- ScPtAl₂ in Cmcm: r²SCAN imaginary dielectric function ε2 (interband only) at 3 eV 12, imaginary dielectric function ε2 (interband only) at 5 eV 10
- BiScUO6 in P-31c: r2SCAN + spin-orbit coupling energy separation of the spin-split valence bands 0.00 meV, spin-splitting coefficient αVB 0.00 eV Å, CB spin splitting 0.00 meV, conduction-band spin-splitting coefficient α 0.00 eV Å
- CsBiPdF6 in Cm: r²SCAN V/N 20.0 Å³/atom
- hcp Os: r²SCAN resistivity–mean free path product along the worst axis 6.49 ×10⁻¹⁶ Ω m²
- La₂Co₄GeSi₃ in P4mm: r²SCAN K0 109 GPa
- CsPuGeS₃ in P2₁/m: r2SCAN+rVV10 NN Ge–S separation 2.30 angstrom, NN Pu–S separation 2.76 angstrom, NN Cs–S separation 3.50 angstrom
- MgPd2Sn in P4/mmm: r²SCAN avg. Bader vol. (Mg) 5.6 Å^3, avg. Bader vol. (Pd) 21.4 Å^3, avg. Bader vol. (Sn) 18.7 Å^3
- Ba4Rh2AgZn in P-6m2: r2SCAN+rVV10 V/N 37.3 Å³/atom